Simulation summary

a-Si3N4 with 4.3×10¹⁴ cm⁻² NH2 and 4.3×10¹⁴ cm⁻² NH versus a-SiO2 with 4.1×10¹⁴ cm⁻² OH, initial uptake of MoCl5 after the inhibitor acetylacetone (enol) (100 Pa; a full layer wherever it stays), precursor pressure of 10 Pa
functional: transition-state theory on HSE06-D3(BJ)//r2SCAN+rVV10 (no better than guessing on published processes)
remark: r2SCAN+rVV10 missed its lab check on sticking probabilities; first steps on ideal surfaces, not a film's selectivity; one patch of a glass that a learned potential made; the slab has a lower form; this approach missed its lab check on selectivity; uptake on Si3N4 may be too high; uptake on SiO2 may be too low
log10 of the uptake rate on Si3N4 over that on SiO2 (250 °C): 0.3
log10 of the uptake rate on Si3N4 over that on SiO2 (400 °C): 1.1